Computed values

* wurtzite-type AlN with zinc substituted on 12.5% and silicon on 12.5% of the cation sites, 0 GPa, one Al36Zn6Si6N48 quasirandom supercell, spatially uniform +P to −P switching through P6_3/mmc: GGA-PBEsol (remark: not checked against measurements) barrier height for polarization switching 249.7 meV per formula unit, ΔE between final and initial polarization states, E_final − E_initial, with dopants kept on their original sites -1.2 meV per formula unit, Psp (half the switching charge along c) 136.4 μC/cm²
* polar Pca2₁ phase of ZrO2 with 6.25 cat.% Mn and compensating vacancies on 3.12% of O sites, stress-free boundary conditions, one quasirandom Zr30Mn2O62 simulation cell, whole-cell polarization switching that swaps polar and spacer layers: LDA (remark: not checked against measurements) barrier height for polarization switching 46.9 meV per formula unit, ΔE between final and initial polarization states, E_final − E_initial, with dopants kept on their original sites 41.2 meV per formula unit, Psp (half the switching charge along c) 49.7 μC/cm²